Computed values

Formula  Case  Theory  Remark  C_Q (e²qQ/h) of ²H [MHz]  Quadrupole asymmetry parameter η
non-crystalline In-Zn oxide of metal composition In:Zn = 5:1  H atom (of a hydroxyl; nearest O at 1.009 and 1.53 Å; its O has Zn at 2.17 Å (which has 4 O), In at 2.20 Å (5 O), In at 2.34 Å (3 O)) at interstitial H (charge -1; as a hydroxyl; nearest metals Zn at 2.2 Å, In at 2.4 Å, In at 2.5 Å, In at 2.7 Å and In at 3.1 Å)  HSE06 on r2SCAN geometries  such values missed their lab check, which had only other elements; a learned potential made the glass; the structure isn't a minimum in HSE06; it may ionize in a larger cell; metals trap two of the electrons, and in HSE06 such forms are almost never as stable as charge +1; includes a lasting rearrangement of the glass  0.171  0.02
non-crystalline In-Ga oxide of metal composition In:Ga = 3:1  H atom (neighbours In at 1.85 Å (which has 5 O), In at 1.95 Å (5 O); nearest O at 2.49 and 2.63 Å; H at 2.08 Å) at an O vacancy holding two H (charge 0; as two H on metals; the missing O was bonded to 3 In and 1 Ga; nearest metals Ga at 2.1 Å, In at 2.2 Å, In at 2.2 Å, In at 2.3 Å and In at 3.6 Å)  r2SCAN meta-GGA  such values missed their lab check, which had only other elements; a learned potential made the glass  0.071  0.03
amorphous indium gallium zinc oxide with an atomic ratio of In:Ga:Zn = 3:2:1  H atom (neighbours In at 1.84 Å (which has 5 O), In at 1.93 Å (5 O); nearest O at 2.47 and 2.53 Å) at interstitial H (charge -1; as H on metal; nearest metals In at 1.8 Å, In at 1.9 Å, Ga at 2.9 Å, Ga at 3.0 Å and Ga at 3.1 Å)  LAK on r2SCAN geometries  such values missed their lab check, which had only other elements; a learned potential made the glass; usually not the lowest form at this charge; includes a lasting rearrangement of the glass  0.070  0.14
amorphous indium gallium zinc oxide with an atomic ratio of In:Ga:Zn = 1:4:1  H atom (of a hydroxyl; nearest O at 0.965 and 2.16 Å; its O has In at 2.08 Å (which has 5 O), Ga at 2.13 Å (5 O), In at 2.36 Å (6 O)) at interstitial H (charge -1; as a hydroxyl; nearest metals Ga at 2.5 Å, Ga at 2.7 Å, In at 2.7 Å, In at 2.7 Å and Zn at 2.8 Å)  r2SCAN meta-GGA  such values missed their lab check, which had only other elements; a learned potential made the glass; metals trap two of the electrons, and in HSE06 such forms are almost never as stable as charge +1; includes a lasting rearrangement of the glass  0.296  0.03
amorphous indium gallium zinc oxide with an atomic ratio of In:Ga:Zn = 1:2:1  H atom (of a hydroxyl; nearest O at 1.005 and 1.61 Å; its O has Ga at 1.88 Å (which has 4 O), In at 2.11 Å (4 O)) at interstitial H (charge +1; as a hydroxyl; nearest metals Ga at 2.4 Å, Ga at 2.5 Å, In at 2.6 Å, Ga at 2.7 Å and In at 3.0 Å)  LAK on r2SCAN geometries  such values missed their lab check, which had only other elements; a learned potential made the glass  0.174  0.09
amorphous indium gallium zinc oxide with an atomic ratio of In:Ga:Zn = 2:1:2  H atom (neighbours In at 1.85 Å (which has 5 O), Zn at 2.03 Å (3 O); nearest O at 2.63 and 2.79 Å) at an O vacancy holding two H (charge 0; as two H on metals; the missing O was bonded to 2 In and 1 Zn; nearest metals Zn at 2.0 Å, In at 2.1 Å, Zn at 2.9 Å, In at 3.1 Å and Zn at 3.4 Å)  HSE06 on r2SCAN geometries  such values missed their lab check, which had only other elements; a learned potential made the glass; includes a lasting rearrangement of the glass  0.037  0.44